Calculated properties

| compound | space group | case | theory | distance between Fe and its nearest neighbor O in the +3 charge state [Å] | Fe off-site displacement, q = +3 [Å] | distance between Fe and its nearest neighbor O in the +2 charge state [Å] | Fe off-site displacement, q = +2 [Å] | distance between Fe and its nearest neighbor O in the +1 charge state [Å] | Fe off-site displacement, q = +1 [Å] |
|---|---|---|---|---|---|---|---|---|---|
| rhombohedral TiBaO3 | R3m | Fe_Ti defect | r²SCAN | 1.83 | 0.13 | 1.79 | 0.11 | 1.78 | 0.08 |